Calculated properties

* O vacancy plus 2 H near the a-SiO₂/a-InGaZnO₄ heterointerface, model 2, d_int = 0.5 Å (in a-InGaZnO₄, from interface #2): r²SCAN (remark: one site in one model; the defect moves or rebonds away from this site; a lower structure may be missing; the passivant doesn't stay bonded at the defect; a nearby site is lower; a lower state of another sort isn't counted; includes a wider rearrangement of the stack; an unsure charge correction; not checked against measurements) energy gained by binding 2 separate interstitial H atoms from 5.0 Å into a-SiO₂ (positive if bound), E_F at the top of the a-InGaZnO₄ valence band 0.42 eV, binding energy (positive if bound) relative to 2 separate atoms of interstitial H 5.0 Å into the amorphous SiO₂, Fermi level at the CBM of amorphous InGaZnO₄ 0.42 eV